Computed values

1. CoNiCu₅ (C2/c, #15): DFT-HSE06 (remark: doubtful: it includes the strain energy of another functional's geometry) enthalpy of mixing ΔH_mix from the Immm end members Co₂Cu₅ and Ni₂Cu₅ -39.42 meV per atom